Computed values

GeMn2Se5 [P3m1]; r²SCAN+rVV10; energy of formation -0.6 eV per atom
IrVO3 [P-31m]; r2SCAN; density 9.37 g/cm³; energy above competing phases 75 meV/atom; cohesive energy 5.87 eV/atom; states at Fermi level 0.41 per eV per atom